Simulation summary

Formula; System; Method; Result
wurtzite GaN; Zn_Ga–B_Ga pair, charge 0, spin 1/2, about C1 symmetry, nucleus: Ga with 4 N at 1.92 to 1.94 Å, 1.94 Å from the atom with the most spin; HSE06; "⁶⁹Ga quadrupolar coupling constant CQ 12.5 MHz; asymmetry parameter η 0.19; atomic spin population (Voronoi partitioning) -0.003 electrons; s-orbital spin population in the atom's PAW sphere -0.005 electrons; p-orbital spin population in the atom's PAW sphere -0.010 electrons; d contribution to the site's PAW-sphere spin magnetisation 0.010 electrons"
corundum (Al2O3); Mg_Al–Ga_Al pair, charge +1, spin 1, about C1 symmetry, nucleus: Ga with 6 O at 1.90 to 2.06 Å, part of the defect, 4.86 Å from the atom with the most spin; HSE06; "⁶⁹Ga quadrupolar coupling constant CQ 9.78 MHz; asymmetry parameter η 0.43; atomic spin population (Voronoi partitioning) 0.001 electrons; s-orbital spin population in the atom's PAW sphere -0.001 electrons; d contribution to the site's PAW-sphere spin magnetisation 0.002 electrons"